When Ag2SiO3 (space group P212121, orthorhombic) is calculated with HSE06, the theoretical band gap is 2.0 eV.
When Ba2PdO3 (space group Immm, orthorhombic) is calculated with r²SCAN, the bulk modulus B is 97 GPa.
We ran PBE on CsCl-type CoBe(210) surface and found that its surface energy is 2.8 J/m².
When Cs4IBr3 (space group P4/mmm, tetragonal) is calculated with r2SCAN+rVV10, the magnetization M is 0.0 μ_B/atom.
When Sr2SF2 (space group P-3m1) is calculated with r²SCAN, the D_calc is 3.94 g/cm^3, the formation energy with respect to competing phases is 27 meV per atom and the energy of cohesion is 5.16 eV/atom.
When Si: the Si(001) surface with 1 C, 2 Cl and 1 Si added, structure 527c52 is calculated with PBEsol, the energy relative to the initial configuration is -0.89 eV.
We ran r²SCAN on Rb2CaZnH6 (space group Fm-3m) and found that its D_calc is 3.18 g/cm^3, its formation energy with respect to competing phases is 157 meV per atom and its energy of cohesion is 2.18 eV/atom.
When Cu2ZnSiTe4 (space group I-42m, tetragonal) is calculated with HSE06+D3, the theoretical band gap is 1.2 eV. In experiments on Cu2ZnSiTe4 (I-42m), the band gap is 1.47 eV (tetragonal).
We ran r²SCAN on 1% tensile-strained H–Si1Ge1–CN with a sheet hole concentration of 2.45×10¹³ cm⁻² and found that its electric-field-induced band gap shift is -48 meV.
We ran r²SCAN on a H interstitial defect in Sc4MgNi2Pd2 (space group I4/mmm, tetragonal) and found that its interstitial hydrogen binding energy is 1.04 eV, its volume occupied by a single inserted H atom is 0.0 Å^3 and its total magnetic moment of the cell with one extra H atom relative to the pristine cell is 0.79 μB.
We ran r²SCAN on LaDySi (space group Pnma) (remark: 4f moments left out) and found that its highest magnetic moment on any atom is 0.41 μB, its magnetisation μ0M is 0.25 T, its modulus of the electron spin polarization P(EF) is 7 % and its energy of the lowest non-ferromagnetic order relative to the ferromagnetic state is 23 meV per magnetic atom.
We ran PBE on the HO-Si-NH-Si(O)-OCH3 dimer structure at ε = −1% and found that its strain and steric energy is 0.48 eV per dimer and its ionisation energy is 3.62 eV.